DFT results

Na₂CuAs (space group Cmcm, no. 63) by r²SCAN+rVV10 -> net spin moment 0.00 μB per atom